When an isolated [111] wire in vacuum, 0.42 nm in diameter, of cubic intermetallic Mo3Al (Pm-3n) (Al2Mo6 per period, 8 atoms in total) is calculated with r2SCAN (remark: not checked against measurements; partly reconstructed from the ideal cut; magnetic here, unlike the bulk, perhaps spuriously), the E − E_bulk per atom at 0 K is 2.579 eV atom⁻¹ and the energy relative to bulk, normalised to the nominal surface area (T = 0 K) is 2.89 J m-2.

When gaseous Rh(OAc)⁻ (quartet, anion of: (acetato)rhodium) is calculated with r²SCAN-D4//ωB97X-D3(BJ) (remark: the doublet is spin-contaminated, so the true gap may differ much; a ground state's spin is unsure), the electronic energy difference E(doublet) − E(quartet) is 0.12 eV.

We ran PBE0-D3(BJ)//ωB97X-D3(BJ) on RuS(g) + e⁻ → Ru⁻(g) + S(g) (remark: not checked against measurements; an atom's spin-orbit lowering may be too small) and found that its thermochemical threshold at 0 K is 3.23 eV.

We ran LDA on r²SCAN+rVV10 geometries on a free-standing (-101) film of 8 cation layers cut from monoclinic (P21/c) ZrO2 (with 1 × (O replaced by 2 F) on each face per 35 Å² cell) (remark: not checked against measurements) and found that its surface formation energy (mean of both faces, relative to the crystal and free HF and H2O at 0 K) is 0.37 J m-2, its energy with respect to the bulk monoclinic (P21/c) phase and isolated HF and H2O molecules at 0 K is 101.5 meV per cation, its ΔE per O → 2 F exchange vs. the bare slab (HF in, H2O out, negative if favorable) is -2.538 eV and its magnitude of the vacuum-level step across the film is 0.00 eV.

We ran HSE06 on yttrium on the barium site (Y(Ba)) in tetragonal perovskite TiBaO3 (remark: the perfect host is probably unstable at 0 K; a further charge may be stable; this method missed its lab check) and found that its most positive stable charge state is 1 e and its minimum stable charge q_min is 0.00 e.

We ran RPBE//r²SCAN+rVV10 on the reaction 1/2 F2(g) → F(surface) on initially bare GaN(10-10), after adsorbing 12.2 F per nm² (0.99 nm² cell) (remark: not checked against measurements; a rebuilt layer, which a real surface needn't reach) and found that its avg. reaction energy, zero to current coverage is -2.97 eV and its mean energy of reaction for raising the coverage from 6.1 per nm² to this value is -3.02 eV.

When TiCp adsorbed on Si-terminated C54-TiSi2(111) is calculated with rev-vdW-DF2, the q_ads (Bader) is 0.81 e, the change in work function due to adsorption of one adsorbate per 1.36 nm² is -0.35 eV and the highest adsorbate normal-mode frequency (harmonic approximation) is 3157 cm⁻¹.

We ran ωB97M-V//r²SCAN+rVV10 on the etch step (*CH2)(*O)2SiF + HF(g) + H2O(g) → (*O)2SiF2 + *CH3 + H2O(g) (HF breaking the Si-C back bond, with H2O as the proton's relay; CH2 in place of one of the site's O neighbours) on α-cristobalite SiO2(101) with 4.9 single Si-OH groups per nm² (surface unit cell of 1.63 nm²) (remark: not checked against measurements) and found that its coadsorption energy of the two molecules before reaction (negative = bound) is -1.18 eV, its overall reaction energy, separated reactants to separated products is -0.48 eV, its best-site net reaction energy including product desorption, relative to the separated reactants is -0.56 eV, its reaction energy from the separated reactants to the adsorbed products, before desorption is -1.02 eV and its ΔE_des of the gaseous product is 0.54 eV.

We ran r²SCAN on r²SCAN+rVV10 geometries on the reaction Si-O + HF → Si-F + H-O of one molecule with one Si-O bond in OSG network (SiCOH) of composition Si32C16O48H32 whose bridging units are 25% CH2 (scissile bond of 1.62 Å chosen to give a low-energy transition structure, attacked Si center bearing 3 O and 1 C, departing O 2-fold coordinated by Si with a bond angle of 127°) (remark: the same calculation in r2SCAN+rVV10 missed its lab check on reaction energies; the glass is a bond-switching model; the attacked bond doesn't fully break) and found that its reaction energy relative to the gas-phase molecule and the pristine glass (negative = exothermic) is 0.22 eV.

We ran ωB97M-V/SMD//B3LYP-D4 on the aqueous cleavage of the Si-O bond of Si(OH)3-OGa(OH)2(H2O) (a cluster model of a silicate of Ga) by HF (3 further explicit waters, etchant at 1 mol/L, associative path) (remark: this method missed its lab check; includes the metal's uptake of water; the metal may hold too few waters; forms with a further bridge, which can be much lower, were left out) and found that its electronic energy of the post-reaction complex with respect to the separated reactants is -74.1 kJ mol⁻¹.

When interstitial O near the interface of orthorhombic HfO2(100) on amorphous SiO2 (1.3 Å into the amorphous SiO2 from interface 1, bonded to 1 O + 1 Si at charge 0, bonded to 1 Hf + 1 Si at charge -2) is calculated with HSE06 (remark: one site in one model; a metastable level; this method missed its lab check; includes rebonding), the ΔQ between the relaxed geometries of charge states 0 and -1 is 14.2 amu^½ Å.

We ran LC-ωPBE-D3(BJ)/SMD//B3LYP-D4 on Si(OH)F2–OSiH3 + H2O (aqueous Si–O cleavage assisted by H3PO4, SiO2 cluster model) (associative pathway, 3 additional explicit waters, etchant concentration 1 mol/L) (remark: this method missed its lab check; in ωB97M-V/SMD it lies below a neighboring minimum, so is no barrier from that side) and found that its free energy of the third activated complex (H transfer) relative to the sum of the individual reactant free energies at 25 °C is 31.5 kJ mol⁻¹.